| compound | symmetry | theory | bulk modulus B0 [GPa] |
|---|---|---|---|
| tetragonal ordered Ru3ZnSi0.5Ge1.5 | I4mm | GGA-PBEsol | 228 |